Calculated properties

compound, symmetry, theory, result
monoclinic ZnFeY3, No. 12, r2SCAN meta-GGA, nearest-neighbour spacing d(Fe–Fe) 2.38 Å; nearest-neighbour spacing d(Zn–Zn) 2.82 Å; NN Y–Fe separation 2.86 Å; NN Y–Zn separation 3.00 Å
cubic GaPdCoMn, No. 216, r2SCAN meta-GGA, NN Co–Ga separation 2.58 Å; NN Mn–Co separation 2.58 Å; NN Mn–Pd separation 2.58 Å
trigonal HgBaSbH, No. 156, r2SCAN+rVV10, NN Hg–H separation 1.90 Å; NN Ba–H separation 2.76 Å; NN Hg–Sb separation 2.83 Å
triclinic C12H16Br2O2, No. 2, r2SCAN+rVV10, NN H–O separation 0.97 Å; NN C–H separation 1.08 Å; NN C–O separation 1.35 Å; nearest-neighbour spacing d(C–C) 1.38 Å; NN C–Br separation 1.89 Å
monoclinic PuNp2Li3Se6, No. 12, r2SCAN meta-GGA, NN Li–Se separation 2.86 Å; NN Np–Se separation 2.93 Å; NN Pu–Se separation 2.93 Å
orthorhombic Al3Ag5, No. 42, r2SCAN meta-GGA, NN Ag–Al separation 2.72 Å; nearest-neighbour spacing d(Ag–Ag) 2.78 Å
trigonal GaFe8Nb3, No. 156, r2SCAN meta-GGA, nearest-neighbour spacing d(Fe–Fe) 2.38 Å; NN Nb–Fe separation 2.78 Å; NN Fe–Ga separation 2.79 Å
tetragonal ordered TiIn0.8Ga0.2, No. 123, r2SCAN meta-GGA, NN Ti–Ga separation 2.77 Å; nearest-neighbour spacing d(In–In) 2.94 Å; nearest-neighbour spacing d(Ti–Ti) 2.94 Å
tetragonal Fe2MoV3, No. 123, r2SCAN meta-GGA, NN V–Fe separation 2.57 Å; NN V–Mo separation 2.61 Å
tetragonal Ga2Pd9Sc, No. 123, r2SCAN meta-GGA, NN Pd–Ga separation 2.72 Å; nearest-neighbour spacing d(Pd–Pd) 2.73 Å; NN Sc–Pd separation 2.78 Å
orthorhombic Y3BSe2, No. 70, r2SCAN meta-GGA, NN Y–B separation 2.64 Å; NN Y–Se separation 2.85 Å
orthorhombic Pd2La3Ge3, No. 63, r2SCAN meta-GGA, nearest-neighbour spacing d(Ge–Ge) 2.48 Å; NN Pd–Ge separation 2.57 Å; NN La–Pd separation 3.09 Å; NN La–Ge separation 3.16 Å
tetragonal GaNi15Hf4, No. 123, r2SCAN meta-GGA, NN Ni–Ga separation 2.49 Å; nearest-neighbour spacing d(Ni–Ni) 2.49 Å; NN Hf–Ni separation 2.59 Å
monoclinic MoTi2Sr3O9, No. 12, r2SCAN+U, NN Ti–O separation 1.92 Å; NN Mo–O separation 1.98 Å; NN Sr–O separation 2.76 Å
monoclinic LaNaCsF5, No. 15, r2SCAN meta-GGA, NN Na–F separation 2.20 Å; NN La–F separation 2.31 Å; NN Cs–F separation 2.98 Å
triclinic VCoO3, No. 2, r2SCAN+U, NN V–O separation 1.78 Å; NN Co–O separation 2.00 Å